Calculations on the initial uptake of bis(ethylcyclopentadienyl)ruthenium after the inhibitor CF3COOH (100 Pa; a layer with a one-molecule gap in each cell wherever it stays) on clean Cu(111) vs. SiOCH modelled as methylated a-SiO2 with 2.8 Si-CH3/nm² and 1.4 OH/nm² (at 10 Pa precursor) with transition-state theory on rev-vdW-DF2//r2SCAN+rVV10 (no better than guessing on published processes) (remark: this method missed its lab check on sticking probabilities; first steps on ideal surfaces, not a film's selectivity; one patch of a glass that a learned potential made; the limits are for a further step that takes 1 s or no time; the slab may have a lower form; this approach missed its lab check on selectivity; uptake on Cu(111) is rough; uptake on SiOCH may be too high) yield a lower limit of log10 of the uptake rate on Cu(111) over that on SiOCH (150 °C) of 7.3, a lower limit of log10 of the uptake rate on Cu(111) over that on SiOCH (350 °C) of 8.9, a upper limit of log10 of the uptake rate on Cu(111) over that on SiOCH (150 °C) of 10.2 and a upper limit of log10 of the uptake rate on Cu(111) over that on SiOCH (350 °C) of 10.4.